First-principles data

According to SevenNet-l3i5 (machine-learned potential), Hg3Lu2Y (P4/mmm) has a shear modulus (Hill average) of 14.16 GPa, a Young's modulus (Hill average) of 39.78 GPa, an elastic constant C11 of 80.94 GPa, an elastic constant C12 of 63.24 GPa, an elastic constant C13 of 63.70 GPa and an elastic constant C33 of 81.59 GPa. According to PET-OMat-S (machine-learned potential), AgLi3Lu4S8 (P-3m1) has a shear modulus (Hill average) of 21.31 GPa, a Young's modulus (Hill average) of 56.32 GPa, an elastic constant C11 of 117.7 GPa, an elastic constant C12 of 37.65 GPa, an elastic constant C13 of 18.07 GPa and an elastic constant C33 of 96.41 GPa. According to PET-OMat-S (machine-learned potential), Li2Se2Sr (C2/c) has a shear modulus (Hill average) of 13.33 GPa, a Young's modulus (Hill average) of 35.13 GPa, a Poisson's ratio (Hill average) of 0.318, a longitudinal speed of sound in a polycrystal of 3.813 km/s, a transverse speed of sound in a polycrystal of 1.970 km/s and an elastic Debye temperature of 224.3 K. According to PET-MAD-S 1.6 (machine-learned potential), Al2Cu3Zn (P4/mmm) has a shear modulus (Hill average) of 44.49 GPa, a Young's modulus (Hill average) of 118.7 GPa, an energy relative to the Immm structure of 0.030 meV/atom and a Poisson's ratio (Hill average) of 0.334. At the rVV10 level, C6FeP6Si2 (P-31m) shows a shear modulus (Hill average) of 16.98 GPa, a Young's modulus (Hill average) of 43.24 GPa, a Poisson's ratio (Hill average) of 0.273, a longitudinal speed of sound in a polycrystal of 4.969 km/s and a transverse speed of sound in a polycrystal of 2.776 km/s. According to DFT-PBEsol, AlPt7 (Fm-3m) has a shear modulus (Hill average) of 78.29 GPa, a Young's modulus (Hill average) of 214.2 GPa, an elastic constant C11 of 354.6 GPa, an elastic constant C12 of 228.5 GPa, an elastic constant C44 of 90.49 GPa and a Poisson's ratio (Hill average) of 0.368. According to PET-OMat-S (machine-learned potential), CoCu2 (P-3m1) has a shear modulus (Hill average) of 62.18 GPa, a Young's modulus (Hill average) of 164.8 GPa, an elastic constant C11 of 273.6 GPa, an elastic constant C12 of 123.1 GPa, an elastic constant C13 of 86.14 GPa and an elastic constant C33 of 274.2 GPa. At the PBEsol+D3(BJ) level, CsH (Fm-3m) (lattice fixed to that of RbH) shows a shear modulus (Hill average) of 10.36 GPa, a Young's modulus (Hill average) of 26.59 GPa, an elastic constant C11 of 60.87 GPa, an elastic constant C12 of 0.15 GPa and an elastic constant C44 of 4.03 GPa.